compound	symmetry	case	method	result
GaIn2NAs2 (100) surface	I-4m2, #119	8.0 Å film	DFT (PBE)	mean NN distance 2.326 angstrom; film thickness measured between the outermost atomic centers 6.741 angstrom; minimum distance between any two atoms 2.147 angstrom
CaAlSi	-	(11-20) slab, about 10 Å thick (on the ordered crystal's own axes), with Mg for the outermost Ca	DFT (PBE)	mean NN distance 2.665 angstrom; thickness between the outermost atoms 8.787 angstrom; nearest-neighbour distance from a substitution site to the rest of the slab 2.822 angstrom